Crystal	Symmetry	System	Method	Remark	Result
C diffusion along the Σ11 (332)[1-10] symmetric tilt grain boundary in fcc Cu	-	-	DFT-PBEsol	the same calculation in r2SCAN missed its lab check	segregation energy relative to the most stable site in bulk Cu (negative = favourable) -0.96 eV
aqueous Al-N bond-breaking reaction between HF and the [Al(OH)$_{3}$-NH$_{2}$]⁻ cluster model of AlN in caustic solution	-	3 extra explicit H2O, [etchant] = 1 M, incoming ligand coordinates to the metal first	DLPNO-CCSD(T)/CBS//B3LYP-D4 plus ωB97M-V/SMD solvation	this method missed its lab check; includes the metal's uptake of water; the metal may hold too few waters	Gibbs free energy of the reactant complex relative to the separated reactants at 25 °C -70.2 kJ mol⁻¹
ZrO$_{2}$ in the antipolar Pbca structure, dual-substituted on the cation sublattice with 6.25% Si and 6.25% Ce	-	fully relaxed Zr$_{28}$Si$_{2}$Ce$_{2}$O$_{64}$ supercell, one special quasi-random structure	r2SCAN+rVV10	-	effective coordination number of silicon 4.3; mean bond length around Si 1.719 Å; effective coordination number of zirconium 6.7; mean bond length around Zr 2.146 Å; effective coordination number of cerium 6.7; mean bond length around Ce 2.265 Å
gas-phase conversion of WOF$_{4}$ to WO(OOH)F$_{3}$ via protonolysis by H$_{2}$O$_{2}$ with release of HF	-	-	PBE0-D3(BJ)//ωB97X-D3(BJ)	the same calculation in ωB97M-V missed its lab check on transition metals' reaction enthalpies	enthalpy of reaction at 298 K 13.1 kJ mol⁻¹
gaseous W(CO)5(OH2)	-	name: aquapentacarbonyltungsten	G0W0@ωB97X-D3(BJ)//ωB97X-D3(BJ)	not checked against measurements	electron binding energy of occupied level 13, numbered downward from the highest with degenerate levels taken together 20.8 eV; electron binding energy of occupied level 14, numbered downward from the highest with degenerate levels taken together 33.3 eV; electron binding energy of occupied level 15, numbered downward from the highest with degenerate levels taken together 34.2 eV
β-Si$_{3}$N$_{4}$(0001) (6.0 NH$_{2}$/nm², 6.0 NH/nm²)	-	C atom (in a molecule with no bond to the surface; bonded to 3 H and C) of intact adsorbed EtCOOH, coverage 0.67 × 10¹⁴ cm⁻²	r2SCAN on r2SCAN+rVV10 geometries	-	ground-state q$_{Bader}$(C) 0.03 e; net Bader charge of the core-ionized carbon atom, core-hole charge included -1.10 e; core-hole-induced increase in the adsorbate's Bader electron count (overestimates CT) 0.07
free-standing (100) slab of tetragonal (P42/nmc) Hf$_{0.5}$Zr$_{0.5}$O$_{2}$ with 8 cation layers	-	Miller indices w.r.t. a = 3.6, b = 3.6, c = 5.2 Å, alternating Hf/Zr planes, 1×(3O→2N) per face, 37 Å² cell	r2SCAN+rVV10	not checked against measurements; it may have no barrier to the lower form; only metastable	bulk-referenced out-of-plane strain between cation planes 7 and 8 (labeled from the higher-vacuum-level side) -22.4 %
alpha-alumina	R-3c	Rh$_{Al}$, charge -1, spin 1/2, about C1 symmetry, nucleus: O with 4 Al at 1.81 to 2.01 Å, 4.27 Å from the atom with the most spin	PBEsol on HSE06 geometries	-	¹⁷O hyperfine coupling (A$_{xx}$ + A$_{yy}$ + A$_{zz}$)/3 -6.01 MHz; A$_{dip}$(¹⁷O) (A∥ = A$_{iso}$ + 2A_dip) -0.82 MHz; Voronoi atomic spin population ρ 0.005 electrons
TaB2	P6/mmm	V migration by the vacancy mechanism, on Ta's site, paired with a vacancy of Ta	DFT (r2SCAN)	not checked against measurements; the ideal crystal is unstable in this method; activation energies built on it missed their lab check	migration barrier within the (001) plane 5.71 eV; upper bound on the migration barrier for three-dimensional diffusion 8.32 eV; E$_{saddle}$,max (solute hops) − E$_{min}$ (solute–vacancy pair) 4.02 eV
gas-phase conversion of VOCl$_{3}$ to VO(OOH)Cl$_{2}$ via protonolysis by H$_{2}$O$_{2}$ with release of HCl	-	-	transition-state theory with Eckart tunneling on r2SCAN-D4//ωB97X-D3(BJ)	the same calculation in ωB97M-V missed its lab check on rates	log10 of the high-pressure-limit rate constant (cm³ molecule⁻¹ s⁻¹) at 100 °C -18.0; log10 of the high-pressure-limit rate constant (cm³ molecule⁻¹ s⁻¹) at 200 °C -17.3; log10 of the high-pressure-limit rate constant (cm³ molecule⁻¹ s⁻¹) at 300 °C -16.7; log10 of the high-pressure-limit rate constant (cm³ molecule⁻¹ s⁻¹) at 400 °C -16.3
SnF4(001)	-	reaction Sn(CF3COO)* + 3 F* → Sn vacancy + SnF3(CF3COO)(g) at a top Sn atom (originally bonded to 6 F), 1.65 nm² cell	ωB97M-V//r2SCAN+rVV10	not checked against measurements	energy required for desorption of the etch product 4.22 eV
Hf diffusion along the coincidence interface of Rh(111) with O-terminated α-quartz SiO2(0001)	-	matched at 13:4 surface cells, rotated by 13.9°, SiO2 strained by -1.5% and -1.5%	DFT (r2SCAN)	this method missed its lab check; an idealized interface; metastable, as the host can rebuild around the defect	energy difference between the substitutional Hf–vacancy pair on Rh sites and the most stable state of Hf there 0.35 eV; ΔE$_{int}$ for Hf (interstitial or interstitialcy, relative to the most stable Hf state there) 0.01 eV